Formula	Symmetry	System	Theory	Remark	Result
La6GePb2	Amm2	-	HSE06	-	density of states within about 0.2 eV of the Fermi level 0.650 states/eV per atom
Al4N2AsSb	P3m1	P = 15 GPa	LDA	-	density of states within about 0.2 eV of the Fermi level 0.246 states/eV per atom
SrGe2P2	R-3m	ε_[0001] = +0.75%, uniaxial	rev-vdW-DF2	-	density of states within about 0.2 eV of the Fermi level 0.051 states/eV per atom; energy relative to the unstrained cell 0.199 meV/atom; uniaxial stress, positive in tension 0.455 GPa
Ca2SnPbAsP	P4mm	+1% biaxial strain in the (001) plane	PBEsol	-	density of states within about 0.2 eV of the Fermi level 0.236 states/eV per atom; energy relative to the unstrained cell 1.850 meV/atom; mean in-plane stress, positive in tension 1.154 GPa
Sc4AgGa2In	R-3m	P = 12 GPa	v2-sregTM	-	density of states within about 0.2 eV of the Fermi level 0.798 states/eV per atom
GeSnO2Br2	P4mm	-	rev-vdW-DF2	-	density of states within about 0.2 eV of the Fermi level 0.542 states/eV per atom
PNO2H6	C2/m	-	mBEEF	-	density of states within about 0.2 eV of the Fermi level 0.504 states/eV per atom
ordered Ge1.5Si1.5C2	R3m	P = 1 GPa	r²SCAN	-	density of states within about 0.2 eV of the Fermi level 0.197 states/eV per atom
γ′-AlCo3	-	biaxially strained by +1.5% in the (001) plane	PBEsol+SOC	-	density of states within about 0.2 eV of the Fermi level 1.590 states/eV per atom; largest spin moment on one atom 1.382 μB; largest orbital moment on one atom, in size 0.108 μB
W4Ru5Ag	C2/m	in the Nb4Ru5Ag lattice	PBEsol	-	density of states within about 0.2 eV of the Fermi level 0.761 states/eV per atom
Ti3Cr2C2N3	I4mm	P = 12 GPa	LDA	-	density of states within about 0.2 eV of the Fermi level 0.515 states/eV per atom; spin polarisation near the Fermi level 9.11 %; largest spin moment on one atom 2.010 μB
Co2Ag2Ir3	Cm	(001) in-plane biaxial strain of +1.6%, no out-of-plane cell relaxation	r²SCAN	-	density of states within about 0.2 eV of the Fermi level 0.761 states/eV per atom; spin polarisation near the Fermi level -33.97 %; largest spin moment on one atom 2.170 μB
La2AuCu	Pmc21	-	BLYP	-	density of states within about 0.2 eV of the Fermi level 0.795 states/eV per atom
NpAsTe	P4/nmm	ε_[001] = +2%, uniaxial	BEEF-vdW	-	density of states within about 0.2 eV of the Fermi level 1.773 states/eV per atom; spin polarisation near the Fermi level 89.71 %; largest spin moment on one atom 3.731 μB; energy relative to the unstrained cell 1.776 meV/atom; uniaxial stress, positive in tension 1.054 GPa
CaCu3O4	Cmmm	-1.5% uniaxial strain along [010], other dimensions held	WC	-	density of states within about 0.2 eV of the Fermi level 0.370 states/eV per atom; largest spin moment on one atom 0.000 μB
Ba2Pd3	R-3m	-	PBEsol	-	density of states within about 0.2 eV of the Fermi level 0.158 states/eV per atom
Fe3Ni5	P4/mmm	P = 9 GPa	PBEsol	-	density of states within about 0.2 eV of the Fermi level 0.798 states/eV per atom; spin polarisation near the Fermi level -35.05 %; largest spin moment on one atom 2.426 μB
Zr2WRu3Si3	Amm2	biaxially strained by -1.5% in the (001) plane	PBEsol	-	density of states within about 0.2 eV of the Fermi level 0.535 states/eV per atom; energy relative to the unstrained cell 8.224 meV/atom; mean in-plane stress, positive in tension -6.073 GPa
Ru5Ni3	Im-3m	-	HISS	-	density of states within about 0.2 eV of the Fermi level 0.397 states/eV per atom; spin polarisation near the Fermi level 34.65 %; largest spin moment on one atom 1.810 μB
V2CrFe	Fm-3m	-	HSE06	-	density of states within about 0.2 eV of the Fermi level 0.222 states/eV per atom; mean Fermi velocity 4.290 10⁵ m/s
Ti5Ta4Cu	P4/mmm	-	PBEsol	-	density of states within about 0.2 eV of the Fermi level 1.676 states/eV per atom
Mg2Fe3In	R-3m	-	r²SCAN	-	density of states within about 0.2 eV of the Fermi level 0.614 states/eV per atom; spin polarisation near the Fermi level -46.34 %; largest spin moment on one atom 2.869 μB; orbital moment of the most magnetic element 0.055 μB
Cu3SbSe4	I-42m	ε_[001] = +1%, uniaxial	OFR2	-	density of states within about 0.2 eV of the Fermi level 0.325 states/eV per atom; energy relative to the unstrained cell 0.038 meV/atom; uniaxial stress, positive in tension 0.396 GPa
HfTi2Te6	P-31m	(0001) in-plane biaxial strain of +2.4%, no out-of-plane cell relaxation	TM	doubtful: the average over energy may be far from the value at the Fermi level itself, and can even change the other way	density of states within about 0.2 eV of the Fermi level 0.463 states/eV per atom